Calculated properties

According to hybrid DFT (HSE06), K3InCl6 (R-3, rhombohedral) has a lattice constant a of 7.775 Å, a unit cell dimension c of 18.14 Å, a crystal density of 2.333 g/cm³, a mean distance to the closest neighbouring atom of 2.717 Å and a K–neighbour distance averaged over the 6 closest atoms of 3.193 Å.
According to r2SCAN+D3(BJ), KRbZnSe2 (Ima2, orthorhombic) has an alloy formation enthalpy from the Ibam parent compounds K2ZnSe2 and Rb2ZnSe2 of 4.796 meV per atom.